Calculations on the boron–zinc complex (B_{Si}–Zn_{Si}) in diamond cubic Si (global-minimum configuration found for each charge state) with HSE06 (remark: the pair may not be bound) yield a relaxation volume (charge -2, Fermi level at the valence band top) of -12.8 Å³, a relaxation volume (charge -2, Fermi level at the conduction band bottom) of -7.1 Å³, a slope of the formation energy with tensile biaxial strain in the (001) plane (charge -2, Fermi level at the valence band top) of 99 meV/%, a slope of the formation energy with tensile strain under uniaxial stress along [110] (charge -2, Fermi level at the valence band top, minimum over orientations) of 31 meV/% and a slope of the formation energy with tensile strain under uniaxial stress along [110] (charge -2, Fermi level at the valence band top, maximum over orientations) of 61 meV/%.